{"compound": "N at the fcc Cu Σ17(410)[001] symmetric tilt grain boundary", "system": "one solute atom per 0.79 nm²", "method": "PBEsol", "remark": "the same calculation in r2SCAN missed its lab check", "impurity segregation energy at the preferred site with respect to an interstitial position in bulk Cu (negative = exothermic) [eV]": -1.02}
{"compound": "O solute at the CSL-matched Cu(111)‖W(110) interface", "system": "substituting on the most open Cu site, one solute atom per 1.11 nm², matched at 10:8 surface cells, rotated by 5.3°, W strained by -0.3% and -2.3%", "method": "r2SCAN", "remark": "not checked against measurements; an idealized interface, with no sites tried inside the W; the solute relaxes over 1 Å off that site", "energy change on moving the solute from an interstitial site in bulk Cu to the segregation site [eV]": -1.33}